Simulation summary

formula	case	method	remark	Zr 3d5/2 core-level binding energy (CLBE, from the surface's pre-adsorption vacuum level, aligned to one measured peak) [eV]
clean (-111) face of ZrO2 in the monoclinic phase	surface Zr atom (bonded to 6 O and H; 1.1 Å below the adsorbate-free surface's top heavy atom) beside intact adsorbed SiH2(NEt2)2, adsorbed at a surface density of 0.75 × 10¹⁴ per cm²	HSE06 ΔSCF on r2SCAN+rVV10 geometries	its lab check passed, but had no case like this; its calibration, in a metal, may not carry over; less sure for a transition metal in a compound	186.85